CrFe2Co in I-4m2, on the lattice of CrFe2Rh by optB86b-vdW (remark: doubtful) -> DOS within ~0.2 eV of EF 1.126 states/eV per atom, Fermi velocity averaged over the Fermi surface 2.487 10⁵ m/s, spin polarisation of the electronic states near the Fermi level -52.54 %, max. atomic spin moment ms 2.178 Bohr magnetons